Computed values

Compound, Case, Method, Remark, Initial-state C 1s binding-energy shift from the perfect crystal (one atom 1.5 Å from the defect's centre) [eV], Initial-state C 1s binding-energy shift from the perfect crystal (mean over 2 atoms 1.7 Å from the defect's centre) [eV], "Initial-state C 1s binding-energy shift from the perfect crystal (one atom 2.1 Å from the defect's centre, the lower in value of 2 sorts there) [eV]", "Initial-state C 1s binding-energy shift from the perfect crystal (one atom 2.1 Å from the defect's centre, the higher in value of 2 sorts there) [eV]", "Initial-state C 1s binding-energy shift from the perfect crystal (one atom 2.4 Å from the defect's centre, the lower in value of 2 sorts there) [eV]", "Initial-state C 1s binding-energy shift from the perfect crystal (one atom 2.4 Å from the defect's centre, the higher in value of 2 sorts there) [eV]"
4H-SiC, "C_Si-C_Si pair, 4H structure, charge state +2, at the silicon site coordinated by 4 carbon atoms at 1.88 to 1.89 Å", r²SCAN, such values missed their lab check, 3.34, 4.53, 1.95, 2.03, 1.60, 1.70